{"compound": "reaction [WO3(C6H4O2)(H2O)]²⁻ + C6H6O2 ⇌ [WO2(C6H4O2)2]²⁻ + 2 H2O in aqueous solution", "system": "ligand, in any protonation state: catecholate", "method": "LC-ωPBE-D3(BJ)/SMD//B3LYP-D4 with no outer waters", "remark": "not checked against measurements, and ωB97M-V/SMD's mean absolute error on binding constants is 9.3 log units", "log K at 25 °C": 8.0}